Calculated properties

At the transition-state theory on optB88-vdW//r2SCAN+rVV10 level, the reaction O-H* + Hf(OtBu)4 → O-Hf(OtBu)3* + tBuOH (Hf(OtBu)4 = tetrakis(tert-butoxo)hafnium) at a full inhibitor layer of acetic acid (bound by AcOH + OH* → C2H3O2* + H2O; 3.4 per nm²), less one molecule per cell, on amorphous SiO2 surface with an OH density of 4.1 nm⁻² (1.45 nm² cell, gas at 10 Pa) (remark: not checked against measurements; one patch of a glass that a learned potential made; the separated products may be too high; the slab has a lower form; with estimated vibrations) shows an Arrhenius activation energy for desorption of the gaseous product at 250 °C of 0.66 eV and a base-10 logarithm of the product desorption rate constant in s⁻¹ at 250 °C of 9.1.